{"compound": "BiHgOS", "space_group": "No. 5", "method": "B1WC", "computed band gap [eV]": 2.49}